{"compound": "CrNiF6", "space_group": "R-3", "system": "-3% (0001) biaxial strain", "method": "PBEsol+SOC", "net magnetic moment [μB/atom]": 0.00}
{"compound": "HfAu4Zn", "space_group": "F-43m", "method": "PET-OMat-S (machine-learned potential)", "lowest optical phonon at the zone centre (negative if imaginary) [cm⁻¹]": -66.83}